First-principles data

Formula; System; Functional; Remark; Result
amorphous InGaZnO₄ with a low mass density of 5.24 g cm⁻³; "O vacancy (charge +1; the missing O was bonded to 2 Ga and 1 Zn; nearest metals Ga at 1.7 Å, Ga at 1.8 Å, Zn at 3.3 Å, Ga at 3.9 Å and In at 3.9 Å)"; r2SCAN; "not checked against measurements; a learned potential made the glass; this form is never the stable one in HSE06"; "standard deviation of the whole ESR pattern from In, Ga and H hyperfine splittings 74.9 mT; standard deviation of the whole ESR pattern from In, Ga and H hyperfine splittings (without the nucleus that adds most) 14.4 mT; participation ratio of the spin (as a share of a cell of about 170 atoms) 0.038"
α-cristobalite SiO2(101) with 4.9 single silanols per nm²; etch step (*O)3Si(CF3) + H2O(g) → (*O)2Si(CF3)(OH) + *OH (H2O breaking the Si-O back bond), 1.63 nm² cell; r²SCAN+rVV10; -; "length of the new Si-O bond in the product 1.63 Å; length of the new O-H bond in the product 0.98 Å"